DFT results

1. amorphous InGaZnO4, Zn atom (bonded to 4 O; 3.53 Å from the defect) at an O vacancy holding two H (charge 0; as two H on metals; the missing O was bonded to 2 In and 1 Ga; nearest metals In at 2.0 Å, Ga at 2.0 Å, In at 2.9 Å, Ga at 3.6 Å and Ga at 3.9 Å): r²SCAN (remark: such values missed their lab check; a learned potential made the glass; includes a lasting rearrangement of the glass) ⁶⁷Zn NMR quadrupolar coupling parameter C_Q 20.8 MHz, EFG asymmetry parameter η 0.15